First-principles data

breaking of the Si-O bond in a cluster model of SiO2, SiF3-OSiF3, on reaction with HF2⁻ in the aqueous phase, 1 M etchant, 3 more waters treated explicitly, associative channel by ωB97M-V/SMD//B3LYP-D4 (remark: this method missed its lab check; the change with temperature is unreliable; rough, as its top isn't a saddle; a lower path may exist) → Gibbs energy barrier at 80 °C (largest rise from the reactants or any minimum reached first) 66.3 kJ/mol, log10 of the Eyring rate per bond in s⁻¹ (80 °C, 1 mol/L of etchant) 3.1